Computed values

At the r2SCAN-D4//ωB97X-D3(BJ) level, the gas-phase oxidative addition of SiH4 to Pt(CH2CHCH2)2 to form PtH(CH2CHCH2)2(SiH3) (remark: the same calculation in ωB97M-V missed its lab check on activation energies) shows a Δ‡H at 298 K (singlet PES, referenced to separated reactants) of 29.2 kJ mol⁻¹. At the ωB97M-V//ωB97X-D3(BJ) level, the gas-phase proton-transfer reaction MoOCl3I + HI → MoOCl2I2 + HCl (remark: this method missed its lab check on activation energies) shows a Δ‡H at 298 K (singlet PES, referenced to separated reactants) of 51.5 kJ mol⁻¹. According to PBE0-D3(BJ)//ωB97X-D3(BJ), the gas-phase protolysis RuF5 + HI → RuF4I + HF (remark: the same calculation in ωB97M-V missed its lab check on activation energies) has an activation enthalpy ΔH‡ at 298 K (quartet pathway, relative to isolated reactants) of -61.8 kJ mol⁻¹. According to ωB97M-V//ωB97X-D3(BJ), the gas-phase protolysis WO(OH)2F2 + H2O → WO(OH)3F + HF (remark: this method missed its lab check on activation energies; the saddle lies below the separated products) has a Δ‡H at 298 K (singlet PES, referenced to separated reactants) of -2.2 kJ mol⁻¹. At the r2SCAN-D4//ωB97X-D3(BJ) level, the gas-phase abstraction SiH(N(CH3)2)3 + NH2 → Si(N(CH3)2)3 + NH3 (remark: the same calculation in ωB97M-V missed its lab check on activation energies) shows an activation enthalpy ΔH‡ at 298 K for the doublet pathway from isolated reactants of -7.3 kJ mol⁻¹. According to PBE0-D3(BJ)//ωB97X-D3(BJ), the gas-phase abstraction Sc(Me-amd)3 + H → Sc(CH3NC(CH2)NCH3)(Me-amd)2 + H2 (Me-amd: N,N'-dimethylacetamidinate) (remark: the same calculation in ωB97M-V missed its lab check on activation energies) has an activation enthalpy ΔH‡ at 298 K for the doublet pathway from isolated reactants of 17.4 kJ mol⁻¹. At the r2SCAN-D4//ωB97X-D3(BJ) level, the gas-phase oxidative addition Ir(hfac)(CO) + N2H4 → Ir(hfac)(NH2)2(CO) (hfac: hexafluoroacetylacetonate) (remark: the same calculation in ωB97M-V missed its lab check on activation energies; spin-contaminated) shows a Δ‡H at 298 K (singlet PES, referenced to separated reactants) of -56.5 kJ mol⁻¹. At the PBE0-D3(BJ)//ωB97X-D3(BJ) level, the vapor-phase conversion of Si(CH3)4 and NH2 into Si(CH2)(CH3)3 and NH3 by an abstraction mechanism (remark: the same calculation in ωB97M-V missed its lab check on activation energies) shows an activation enthalpy ΔH‡ at 298 K for the doublet pathway from isolated reactants of 17.1 kJ mol⁻¹. According to PW6B95-D3(BJ)//ωB97X-D3(BJ), the gas-phase proton-transfer reaction VCl4 + HI → VCl3I + HCl (remark: the same calculation in ωB97M-V missed its lab check on activation energies) has an activation enthalpy ΔH‡ at 298 K for the doublet pathway from isolated reactants of 57.9 kJ mol⁻¹. According to ωB97M-V//ωB97X-D3(BJ), the gas-phase reaction CpMo(CO)2(CH2CHCH2) + SiCl4 → CpMo(CO)2Cl + SiCl3CH2CHCH2 (remark: not checked against measurements; part of the path wasn't followed, so the barrier may be higher) has a Δ‡H at 298 K (singlet PES, referenced to separated reactants) of 159.9 kJ mol⁻¹. According to CCSD(T)//ωB97X-D3(BJ), the gas-phase oxidative addition IrCp + NH3 → IrH(NH2)Cp (remark: the same calculation in ωB97M-V missed its lab check on activation energies; strong spin-orbit coupling is left out; its basis overbinds saddles with such heavy atoms, so the barrier is probably too low) has an activation enthalpy ΔH‡ at 298 K for the triplet pathway from isolated reactants of -82.4 kJ mol⁻¹. According to r2SCAN-D4//ωB97X-D3(BJ), the bimolecular gas-phase exchange TaH2Cl3 + SiH4 → TaH3Cl2 + SiH3Cl (remark: not checked against measurements) has a Δ‡H at 298 K (singlet PES, referenced to separated reactants) of 78.4 kJ mol⁻¹.